Calculated properties

Cl-covered Si(001)-2×1, reaction GeH2(g) + Cl* → GeH2Cl* (insertion in a surface bond) at a surface Si atom, 2.36 nm² simulation cell
functional: r2SCAN+rVV10
new Ge-Si bond length in the product: 2.38 Å
new Ge-Cl bond length in the product: 2.18 Å